First-principles data

According to r2SCAN and HSE06, lammerite (copper(II) orthoarsenate) (P21/c) has a strongest infrared line of 758 cm-1, a strongest infrared line's intensity of 1645 km/mol, a total infrared intensity of 7178 km/mol and a highest polar longitudinal frequency of 882 cm-1.
At the DFT (r2SCAN) level, hexagonal CeBaN2 (P63/mmc) shows a strongest infrared line of 186 cm-1, a strongest infrared line's intensity of 5118 km/mol, a total infrared intensity of 7651 km/mol and a highest polar longitudinal frequency of 469 cm-1.
According to DFT (r2SCAN), tetragonal Hf3SiO8 (I-42m) has a strongest infrared line of 605 cm-1, a strongest infrared line's intensity of 4004 km/mol, a total infrared intensity of 11991 km/mol and a highest polar longitudinal frequency of 929 cm-1.
According to DFT (r2SCAN), BaZrSi3O9 (P-6c2) has a strongest infrared line of 932 cm-1, a strongest infrared line's intensity of 3533 km/mol, a total infrared intensity of 12458 km/mol and a highest polar longitudinal frequency of 1100 cm-1.
According to DFT (r2SCAN), NaPb2IO6 (P21/c) has a strongest infrared line of 387 cm-1, a strongest infrared line's intensity of 771 km/mol, a total infrared intensity of 6454 km/mol and a highest polar longitudinal frequency of 706 cm-1.
At the DFT (r2SCAN) level, 51R-carborundum shows a strongest infrared line of 800 cm-1, a strongest infrared line's intensity of 1674 km/mol, a total infrared intensity of 2586 km/mol and a highest polar longitudinal frequency of 978 cm-1. When SiC (zincblende, F-43m) is measured, the zone-centre LO phonon is 962 cm⁻¹ (298 K).
At the DFT (r2SCAN) level, SrAg6F8 (R-3) shows a strongest infrared line of 211 cm-1, a strongest infrared line's intensity of 716 km/mol, a total infrared intensity of 2573 km/mol and a highest polar longitudinal frequency of 364 cm-1.
According to DFT (r2SCAN), monoclinic gallium orthotantalate (C2/m) has a strongest infrared line of 490 cm-1, a strongest infrared line's intensity of 1293 km/mol, a total infrared intensity of 6490 km/mol and a highest polar longitudinal frequency of 1029 cm-1.
According to r2SCAN and HSE06, rhombohedral MnSrLi3N3 (R-3) has a strongest infrared line of 726 cm-1, a strongest infrared line's intensity of 2685 km/mol, a total infrared intensity of 6547 km/mol and a highest polar longitudinal frequency of 835 cm-1.
At the DFT (r2SCAN) level, alpha-bismuth orthoniobate shows a strongest infrared line of 510 cm-1, a strongest infrared line's intensity of 2181 km/mol, a total infrared intensity of 10246 km/mol and a highest polar longitudinal frequency of 789 cm-1.
At the DFT (r2SCAN) level, cubic thulium dititanate (Fd-3m) shows a strongest infrared line of 375 cm-1, a strongest infrared line's intensity of 5425 km/mol, a total infrared intensity of 18737 km/mol and a highest polar longitudinal frequency of 735 cm-1.
According to DFT (r2SCAN), hexagonal rubidium hexafluorotitanate(IV) (P63mc) has a strongest infrared line of 559 cm-1, a strongest infrared line's intensity of 1429 km/mol, a total infrared intensity of 2574 km/mol and a highest polar longitudinal frequency of 655 cm-1.
At the r2SCAN+rVV10 and r2SCAN level, NaCl-type potassium bromide shows a strongest infrared line of 125 cm-1, a strongest infrared line's intensity of 135 km/mol, a total infrared intensity of 135 km/mol and a highest polar longitudinal frequency of 169 cm-1. In the lab, KBr (Fm-3m) shows a zone-centre LO phonon of 160 cm⁻¹ (NaCl type, infrared reflection analysis).
According to r2SCAN+U+rVV10 and HSE06, Cs3CoBr5 (I4/mcm) has a strongest infrared line of 240 cm-1, a strongest infrared line's intensity of 163 km/mol, a total infrared intensity of 495 km/mol and a highest polar longitudinal frequency of 256 cm-1.
At the DFT (r2SCAN) level, monoclinic NbCa5N5 (Cm) shows a strongest infrared line of 575 cm-1, a strongest infrared line's intensity of 1708 km/mol, a total infrared intensity of 11602 km/mol and a highest polar longitudinal frequency of 821 cm-1.
At the r2SCAN+U and HSE06 level, orthorhombic V2O3F (Imma) shows a strongest infrared line of 522 cm-1, a strongest infrared line's intensity of 1398 km/mol, a total infrared intensity of 6840 km/mol and a highest polar longitudinal frequency of 866 cm-1.
According to DFT (r2SCAN), trigonal lithium hexafluorogermanate (P321) has a strongest infrared line of 597 cm-1, a strongest infrared line's intensity of 441 km/mol, a total infrared intensity of 2459 km/mol and a highest polar longitudinal frequency of 683 cm-1.
According to r2SCAN+U and HSE06, monoclinic V4FeNiO12 (C2) has a strongest infrared line of 667 cm-1, a strongest infrared line's intensity of 9432 km/mol, a total infrared intensity of 20016 km/mol and a highest polar longitudinal frequency of 1027 cm-1.
According to DFT (r2SCAN), orthorhombic ZnAg2F4 (Pbam) has a strongest infrared line of 187 cm-1, a strongest infrared line's intensity of 275 km/mol, a total infrared intensity of 1331 km/mol and a highest polar longitudinal frequency of 426 cm-1.
According to DFT (r2SCAN), triclinic Bi2La4O9 (P1) has a strongest infrared line of 292 cm-1, a strongest infrared line's intensity of 1600 km/mol, a total infrared intensity of 13524 km/mol and a highest polar longitudinal frequency of 604 cm-1.
According to DFT (r2SCAN), Cs3CdH5 (I4/mcm) has a strongest infrared line of 498 cm-1, a strongest infrared line's intensity of 5089 km/mol, a total infrared intensity of 12416 km/mol and a highest polar longitudinal frequency of 1364 cm-1.
At the r2SCAN+rVV10 and r2SCAN level, monoclinic SnMgBaTe3 (P21/m) shows a strongest infrared line of 87 cm-1, a strongest infrared line's intensity of 206 km/mol, a total infrared intensity of 1435 km/mol and a highest polar longitudinal frequency of 293 cm-1.
According to DFT (r2SCAN), cubic Li10B14O25Cl2 (F23) has a strongest infrared line of 941 cm-1, a strongest infrared line's intensity of 17636 km/mol, a total infrared intensity of 41737 km/mol and a highest polar longitudinal frequency of 1425 cm-1.
At the DFT (r2SCAN) level, orthorhombic RePbO4Cl (Pmn21) shows a strongest infrared line of 867 cm-1, a strongest infrared line's intensity of 1228 km/mol, a total infrared intensity of 3738 km/mol and a highest polar longitudinal frequency of 1007 cm-1.
According to r2SCAN+rVV10 and r2SCAN, triclinic NbSeO5 (P1) has a strongest infrared line of 533 cm-1, a strongest infrared line's intensity of 2090 km/mol, a total infrared intensity of 9251 km/mol and a highest polar longitudinal frequency of 1001 cm-1.
At the DFT (r2SCAN) level, cubic PtNa2H6 (Fm-3m) shows a strongest infrared line of 1813 cm-1, a strongest infrared line's intensity of 4806 km/mol, a total infrared intensity of 5357 km/mol and a highest polar longitudinal frequency of 1886 cm-1.
At the r2SCAN+rVV10 and PBEsol level, orthorhombic CuGdSrSe3 (Pnma) shows a strongest infrared line of 144 cm-1, a strongest infrared line's intensity of 333 km/mol, a total infrared intensity of 1186 km/mol and a highest polar longitudinal frequency of 204 cm-1.
According to DFT (r2SCAN), double perovskite TaInSr2O6 has a strongest infrared line of 581 cm-1, a strongest infrared line's intensity of 1205 km/mol, a total infrared intensity of 9973 km/mol and a highest polar longitudinal frequency of 726 cm-1.
According to DFT (r2SCAN), trigonal cadmium hexacyanoosmate(II) (P-31m) has a strongest infrared line of 2037 cm-1, a strongest infrared line's intensity of 6466 km/mol, a total infrared intensity of 13044 km/mol and a highest polar longitudinal frequency of 2111 cm-1.
According to DFT (r2SCAN), LaMg3P3 (P63/mmc) has a strongest infrared line of 259 cm-1, a strongest infrared line's intensity of 2198 km/mol, a total infrared intensity of 4711 km/mol and a highest polar longitudinal frequency of 441 cm-1.
At the DFT (r2SCAN) level, monoclinic GaAgOS (P21/c) shows a strongest infrared line of 521 cm-1, a strongest infrared line's intensity of 606 km/mol, a total infrared intensity of 1940 km/mol and a highest polar longitudinal frequency of 687 cm-1.
According to r2SCAN+U and HSE06, rhombohedral Cr3FeMn2O8 (R-3m) has a strongest infrared line of 451 cm-1, a strongest infrared line's intensity of 3369 km/mol, a total infrared intensity of 9601 km/mol and a highest polar longitudinal frequency of 685 cm-1.